Computed values

| crystal | case | theory | Bader charge on Hf in the ground state [e] | q_Bader(Hf) with the core hole (hole charge included) [e] |
|---|---|---|---|---|
| hydroxylated monoclinic HfO2 (-111) facet with 2.3 terminal OH and 2.3 μ-OH groups per nm² | surface Hf atom (bonded to 6 O, and to Br of the adsorbate; 1.9 Å below the adsorbate-free surface's top heavy atom) beside intact adsorbed Br2, surface coverage 0.76 nm⁻² | r2SCAN on r2SCAN+rVV10 geometries | 2.63 | 2.75 |